Computed values

## HfZrSiP (R3m)
PET-OMat-S (machine-learned potential) results
V/N: 19 Å^3/atom

## Gd5ScTeO12 (P1)
HISS results
remark: doubtful
orientationally averaged effective hole mass (harmonic average): 2.029 mₑ

## LaPtSn (P-6m2, No. 187), under biaxial strain of -2.4% in the (11-20) plane
DFT (r2SCAN) results
remark: doubtful
strain energy: 7.891 meV atom⁻¹

## Ca2Si (Fm-3m, No. 225)
PET-OMAD-S (machine-learned potential) results
mean κ_lat (T = 300 K): 7.008 W/mK
isotopically pure lattice thermal conductivity κ_pure at room temperature, averaged over x, y and z: 7.147 W/mK